Calculated properties

Calculations on hexagonal Mg₃In in P6₃/mmc with r2SCAN yield a r.m.s. amplitude of thermal vibration of Mg along the c-axis at T = 298 K of 0.128 Å, a r.m.s. amplitude of thermal vibration of Mg transverse to the c-axis at T = 298 K of 0.121 Å, a r.m.s. amplitude of thermal vibration of In along the c-axis at T = 298 K of 0.120 Å and a r.m.s. amplitude of thermal vibration of In transverse to the c-axis at T = 298 K of 0.112 Å.